First-principles data

compound  system  functional  remark  Bader effective charge of palladium in the ground state [e]  Bader charge on Pd in the core-hole state, including the charge of the hole [e]
clean Pd(111) surface  surface Pd atom (bonded to 9 Pd, and to As of the adsorbate; level with the adsorbate-free surface's top heavy atom; one of 2 alike) beside reacted AsH3 (split into As (on Pd) and 3 × H (on Pd)), adsorbed at a surface density of 0.95 × 10¹⁴ per cm²  r2SCAN on r2SCAN+rVV10 geometries  other products may be lower  -0.11  0.08